Task: estimate the HSE06 (relaxed in HSE06) result for chlorine incorporated in place of oxygen in an amorphous InGaZnO4 network quenched at 3 kelvin per picosecond (original local environment of the O site: 1 Ga at 1.85 Å, 1 Zn at 1.96 Å, 2 In at 2.16 and 2.38 Å) (remark: a learned potential made the glass; not checked against measurements; one site in one model).
Answer: Fermi level, counted upwards from the conduction band minimum, at which the ion takes two electrons and parts into a neutral O vacancy and a distant ion (charge +1) 0.28 eV